rVV10 run on SnPtS2Se2 (space group C2/m, #12) finished: calculated E_g^dir = 0.876 eV
HSE12s run on tritin tetroxide (Sn3O4) (space group P2_1/c, #14), under uniaxial strain of -1% in the [001] direction finished: calculated E_g^dir = 2.678 eV